We ran a learned potential, harmonic, on a structure that the potential relaxed and DFT didn't on Al19Pt8Sc3 (#194) (element: Sc) and found that its MLIP-predicted lowest ω_opt(Γ) (< 0 if imaginary) is 56 cm⁻¹, its highest Γ-point phonon frequency without LO-TO splitting (machine-learning potential) is 409 cm⁻¹, its lowest cell-doubling zone-boundary phonon frequency (MLIP, imaginary modes shown as negative) is 30 cm⁻¹, its frequency of the most unstable phonon mode with a machine-learned interatomic potential (negative, or 0 if all modes are stable) is 0 cm⁻¹, its maximum phonon frequency (machine-learning potential) is 411 cm⁻¹ and its first moment of the normalised phonon DOS from a machine-learned potential is 227 cm⁻¹.